perovskite polymorph of CaHfO3, (001) layer biaxially strained by +3%, P21/m space group by r2SCAN+rVV10 (remark: not checked against measurements) → strain energy relative to the stress-free cell 124.1 meV per formula unit, mean in-plane stress (positive if tensile) 10.1 GPa
perovskite SrZrO3, (110) film at 0% biaxial strain, space group P-1 by r2SCAN+rVV10 (remark: not checked against measurements) → strain energy relative to the stress-free cell 0.6 meV per formula unit, mean in-plane stress (positive if tensile) -0.1 GPa
rutile TiO2, (001) film strained 25% of the way to the lattice of SnO2, space group P42/mnm by DFT (LDA) (remark: not checked against measurements) → strain energy relative to the stress-free cell 6.9 meV per formula unit, mean in-plane stress (positive if tensile) 3.7 GPa, imposed biaxial strain (positive if tensile) 0.95 %
rutile polymorph of TiO2, (001) layer biaxially strained by -0.5%, P42/mnm space group by r2SCAN+rVV10 (remark: not checked against measurements) → strain energy relative to the stress-free cell 1.9 meV per formula unit, mean in-plane stress (positive if tensile) -2.0 GPa
rutile TiO2, (101) film strained 25% of the way to the lattice of RhO2, space group P21/c by DFT (LDA) (remark: not checked against measurements) → strain energy relative to the stress-free cell 1.0 meV per formula unit, mean in-plane stress (positive if tensile) -1.5 GPa, strain imposed on the film's plane through the basal lattice constant (positive if tensile) -0.68 %, strain imposed on the film's plane through lattice constant c (positive if tensile) 1.21 %
perovskite polymorph of GdScO3, (001)-oriented film under +3% biaxial strain, space group Cc by r2SCAN+rVV10 (remark: not checked against measurements) → strain energy relative to the stress-free cell 233.3 meV per formula unit, mean in-plane stress (positive if tensile) 4.7 GPa
anatase (TiO2)_8 containing 1 substitutional Si at Ti positions, (101) layer biaxially strained by 0%, P-42m space group by DFT-PBEsol (remark: not checked against measurements) → strain energy relative to the stress-free cell 0.0 meV per formula unit, mean in-plane stress (positive if tensile) 0.0 GPa
Be-substituted rocksalt MgO (2 Be_Mg per 16-f.u. cell), one special quasirandom structure, (111) epitaxial film, biaxial misfit strain -1%, P1 by r2SCAN+rVV10 (remark: not checked against measurements) → strain energy relative to the stress-free cell 4.3 meV per formula unit, mean in-plane stress (positive if tensile) -3.8 GPa
rutile-phase TiO2 containing 2 Sc in place of Ti and 1 vacant O site per 8 formula units, lowest arrangement found, (110) film clamped to the lattice of IrO2, space group Imm2 by r2SCAN+rVV10 (remark: not checked against measurements; for one orientation of the dopants) → strain energy relative to the stress-free cell 61.3 meV per formula unit, mean in-plane stress (positive if tensile) -2.1 GPa, strain imposed on the film's plane through the basal lattice constant (positive if tensile) -3.52 %, strain imposed on the film's plane through lattice constant c (positive if tensile) 3.47 %
rutile-phase TiO2 containing 2 Al in place of Ti and 1 vacant O site per 16 formula units, lowest arrangement found, (101) film strained 50% of the way to the lattice of IrO2, space group Cm by r2SCAN+rVV10 (remark: not checked against measurements; the rutile cell can't hold a distortion that may lower it; functionals give different space groups; for one orientation of the dopants) → strain energy relative to the stress-free cell 1.4 meV per formula unit, mean in-plane stress (positive if tensile) -0.9 GPa, strain imposed on the film's plane through the basal lattice constant (positive if tensile) -1.03 %, strain imposed on the film's plane through lattice constant c (positive if tensile) 3.74 %
Ruddlesden-Popper Sr4Ti3O10, (001) film clamped to the lattice of SrVO3, space group Cmce by DFT-PBEsol (remark: not checked against measurements) → strain energy relative to the stress-free cell 155.9 meV per formula unit, mean in-plane stress (positive if tensile) -6.0 GPa, imposed biaxial strain (positive if tensile) -1.96 %
rutile-phase TiO2 containing 2 La in place of Ti and 1 vacant O site per 8 formula units, film orientation: (101), in-plane lattice: clamped to SnO2, space group: P1, configuration: lowest in energy found by DFT-PBEsol (remark: not checked against measurements; the rutile cell is probably only metastable; the rutile cell is partly reconstructed; for one orientation of the dopants) → strain energy relative to the stress-free cell 54.7 meV per formula unit, mean in-plane stress (positive if tensile) -5.5 GPa, strain imposed on the film's plane through the basal lattice constant (positive if tensile) -5.77 %, strain imposed on the film's plane through lattice constant c (positive if tensile) 6.65 %
perovskite polymorph of LaAlO3, (001) layer biaxially strained by -3%, I4/mcm space group by DFT-PBEsol (remark: not checked against measurements) → strain energy relative to the stress-free cell 102.7 meV per formula unit, mean in-plane stress (positive if tensile) -11.6 GPa
rutile-phase TiO2 containing 1 Mg in place of Ti and 1 vacant O site per 8 formula units, film orientation: (101), in-plane lattice: clamped to MoO2, space group: P1, configuration: lowest in energy found by DFT-PBEsol (remark: not checked against measurements; for one orientation of the dopants) → strain energy relative to the stress-free cell 58.8 meV per formula unit, mean in-plane stress (positive if tensile) 7.6 GPa, strain imposed on the film's plane through the basal lattice constant (positive if tensile) 5.12 %, strain imposed on the film's plane through lattice constant c (positive if tensile) -6.73 %
Ruddlesden-Popper phase Ba2ZrO4, (001) film at -2% biaxial strain, space group Cmce by DFT (LDA) (remark: not checked against measurements) → strain energy relative to the stress-free cell 75.9 meV per formula unit, mean in-plane stress (positive if tensile) -5.2 GPa
perovskite polymorph of CaTiO3, (110) film at +2% biaxial strain, space group Pna21 by DFT-PBEsol (remark: not checked against measurements) → strain energy relative to the stress-free cell 25.8 meV per formula unit, mean in-plane stress (positive if tensile) 4.1 GPa
rutile-type TiO2 with 1 Sn substituted for Ti per 8 formula units, (001) film at -2% biaxial strain, space group Immm by DFT (LDA) (remark: not checked against measurements; functionals give different space groups) → strain energy relative to the stress-free cell 30.0 meV per formula unit, mean in-plane stress (positive if tensile) -8.1 GPa
rutile TiO2 with 2 La for Ti and 1 O vacancy in 8 formula units, lowest arrangement found, (001) film at -2% biaxial strain, space group P1 by r2SCAN+rVV10 (remark: not checked against measurements; the rutile cell is partly reconstructed) → strain energy relative to the stress-free cell 16.5 meV per formula unit, mean in-plane stress (positive if tensile) -3.6 GPa
rutile-phase TiO2 containing 2 Al in place of Ti and 1 vacant O site per 16 formula units, (101) epilayer, -1% biaxial strain, most stable atomic arrangement identified, sp. gr. P1 by r2SCAN+rVV10 (remark: not checked against measurements; the rutile cell can't hold a distortion that may lower it; for one orientation of the dopants) → strain energy relative to the stress-free cell 6.8 meV per formula unit, mean in-plane stress (positive if tensile) -3.7 GPa
rutile TiO2 with 1 Al for Ti and 1 Ta for Ti in 8 formula units, lowest arrangement found, (001) film at -2% biaxial strain, space group Cm by DFT (LDA) (remark: not checked against measurements) → strain energy relative to the stress-free cell 30.8 meV per formula unit, mean in-plane stress (positive if tensile) -8.5 GPa
Al-doped, O-deficient anatase TiO2 (2 Al_Ti + 1 V_O in 8 f.u.), lowest arrangement found, (001) film at 0% biaxial strain, space group P-1 by r2SCAN+rVV10 (remark: not checked against measurements; the anatase cell is partly reconstructed) → strain energy relative to the stress-free cell 0.0 meV per formula unit, mean in-plane stress (positive if tensile) 0.0 GPa
Be-substituted rocksalt MgO (4 Be_Mg per 16-f.u. cell), pseudomorphic (111) film on NbN, one SQS supercell, P1 symmetry by DFT (LDA) (remark: not checked against measurements; the rock-salt cell is probably only metastable; the rock-salt cell is far from its ideal form; for one orientation of the dopants) → strain energy relative to the stress-free cell 55.8 meV per formula unit, mean in-plane stress (positive if tensile) -0.3 GPa, imposed biaxial strain (positive if tensile) 5.70 %
rutile TiO2, (001) film strained 25% of the way to the lattice of RuO2, space group P42/mnm by r2SCAN+rVV10 (remark: not checked against measurements) → strain energy relative to the stress-free cell 3.1 meV per formula unit, mean in-plane stress (positive if tensile) -2.6 GPa, imposed biaxial strain (positive if tensile) -0.64 %
perovskite NaTaO3, (001) film at -3% biaxial strain, space group Pna21 by DFT (LDA) (remark: not checked against measurements) → strain energy relative to the stress-free cell 107.2 meV per formula unit, mean in-plane stress (positive if tensile) -10.3 GPa
perovskite CaTiO3, (001) film clamped to the lattice of SrMoO3, space group Pmn21 by DFT-PBEsol (remark: not checked against measurements) → strain energy relative to the stress-free cell 119.5 meV per formula unit, mean in-plane stress (positive if tensile) 7.6 GPa, imposed biaxial strain (positive if tensile) 3.87 %
rutile TiO2 with 2 Al for Ti and 1 O vacancy in 16 formula units, lowest arrangement found, (101) film strained 50% of the way to the lattice of MoO2, space group P1 by r2SCAN+rVV10 (remark: not checked against measurements; the rutile cell can't hold a distortion that may lower it; for one orientation of the dopants) → strain energy relative to the stress-free cell 30.7 meV per formula unit, mean in-plane stress (positive if tensile) 6.6 GPa, strain imposed on the film's plane through the basal lattice constant (positive if tensile) 3.06 %, strain imposed on the film's plane through lattice constant c (positive if tensile) -2.72 %
perovskite SrTiO3, (110) film clamped to the lattice of CaRuO3, space group Imm2 by r2SCAN+rVV10 (remark: not checked against measurements) → strain energy relative to the stress-free cell 55.8 meV per formula unit, mean in-plane stress (positive if tensile) -7.9 GPa, imposed biaxial strain (positive if tensile) -2.08 %
perovskite polymorph of SrTiO3, (001) film at +0.5% biaxial strain, space group Ima2 by DFT-PBEsol (remark: not checked against measurements; its symmetry isn't settled) → strain energy relative to the stress-free cell 1.4 meV per formula unit, mean in-plane stress (positive if tensile) 0.9 GPa
Ruddlesden-Popper phase Ca3Hf2O7, (001) film at +2% biaxial strain, space group Cmc21 by r2SCAN+rVV10 (remark: not checked against measurements) → strain energy relative to the stress-free cell 137.1 meV per formula unit, mean in-plane stress (positive if tensile) 5.6 GPa
anatase (TiO2)_8 containing 1 substitutional Zr at Ti positions, (001)-oriented film under -2% biaxial strain, space group P2 by DFT (LDA) (remark: not checked against measurements; its symmetry isn't settled) → strain energy relative to the stress-free cell 24.4 meV per formula unit, mean in-plane stress (positive if tensile) -5.2 GPa
perovskite polymorph of BaTiO3, (001) film at +2% biaxial strain, space group Amm2 by DFT-PBEsol (remark: not checked against measurements) → strain energy relative to the stress-free cell 17.3 meV per formula unit, mean in-plane stress (positive if tensile) 2.4 GPa
4-formula-unit SrTiO3 perovskite supercell with 1 Ba substituted for Sr, (001) film at -3% biaxial strain, space group Cmm2 by DFT-PBEsol (remark: not checked against measurements; for one orientation of the dopants) → strain energy relative to the stress-free cell 94.2 meV per formula unit, mean in-plane stress (positive if tensile) -8.6 GPa